Computed values

1. chalcopyrite silver aluminum selenide (I-42d): Boltzmann equation in the hybrid HSE06 HSE06 BTE fraction of phonon thermal conductivity arising from intermode tunneling at 300 K 10.04 %, lattice thermal conductivity anisotropy ratio κ<sub>max</sub>/κ<sub>min</sub> at 300 K (BTE, HSE06) 1.18, lowest principal lattice thermal conductivity κ<sub>lat</sub> at T = 300 K with the HSE06 hybrid functional 1.04 W m-1 K-1, HSE06-BTE average phonon linewidth normalized by frequency at 300 K 3.89 %, HSE06-BTE ⟨κ<sub>l</sub>⟩ at 300 K 1.16 W m-1 K-1
2. BaLaMgRuO<sub>6</sub>(100) surface (F-43m): DFT (r2SCAN) (remark: perhaps lowered by a distortion) E<sub>surf</sub> 1.32 J/m²
3. K2Si2S5 (C2/c), (100) surface: r²SCAN+rVV10 IP 5.83 eV
4. 1T-hafnium disulfide: r²SCAN with independent particles and HSE06's gap, at 589 nm birefringence Δn at 589 nm for a photon energy below the direct gap 0.490, n at 589 nm (for ħω < direct E<sub>g</sub>) 3.07
5. ordered GaSb<sub>0.75</sub>As<sub>0.25</sub> (I-42m): r²SCAN with spin-orbit coupling signed inversion gap at the r2SCAN level (positive if normal, negative if inverted) 0.34 eV
6. Ba<sub>4</sub>Ir<sub>3</sub>O<sub>10</sub> (P2<sub>1</sub>/c): DFT (r2SCAN) heat of formation -1.97 eV atom⁻¹
7. Sr-åkermanite (Sr2MgSi2O7) (P-421m): DD-RSH-CAM with spin-orbit coupling offset of the lowest direct gap above the band gap calculated with DD-RSH-CAM 0.32 eV
8. Cu<sub>2</sub>HgSiSeS<sub>3</sub> (Pmn2<sub>1</sub>): hybrid DFT (HSE06) heat of formation -0.49 eV atom⁻¹
9. KPt<sub>2</sub>S<sub>3</sub> (R-3m): r²SCAN+rVV10 heat of formation -0.79 eV atom⁻¹
10. MgHfN<sub>2</sub> (I4<sub>1</sub>/amd): DFT (r2SCAN) electronic dielectric constant 7.44, frequency of the lowest Γ-point optical mode 134 1/cm, ω<sub>max</sub>(Γ) with LO–TO splitting 724 1/cm, average polar-mode frequency ⟨ω⟩ 252 1/cm
11. ordered Ge<sub>0.5</sub>Si<sub>0.5</sub>O<sub>2</sub> (P3<sub>1</sub>21): DFT (r2SCAN) heat of formation -2.36 eV atom⁻¹
12. AlN (F-43m): r²SCAN, without spin-orbit coupling, over all directions electron band mass 0.38 m_e